Calculated properties

Within rVV10, Zr3S3Se2Te (space group P3m1, trigonal) ((0001) plane strained biaxially by -2.4%) is found to have a volume of 24 Å³ per atom. Within r2SCAN, Lu5YO9 (space group P3m1, trigonal) is found to have a lowest optical phonon frequency at Γ (imaginary shown as negative) of 49.47 cm⁻¹, a mean κ_lat (T = 300 K) of 3.254 W/m·K, a κ_ph(300 K) perpendicular to the c axis of 3.514 W/m·K, a c-axis κ_lat at 300 K of 2.734 W/m·K and an orientation-averaged phonon thermal conductivity at 300 K for isotopically pure material of 3.256 W/m·K. Within PBEsol, BaMn2Sn2 (space group I4/mmm) is found to have a formation enthalpy of -0.1 eV per atom. Mg3Mn3Se4Te2 (space group P3m1, trigonal) was studied in PBEsol (remark: not the ground state), where its volume equals 27 Å³ per atom.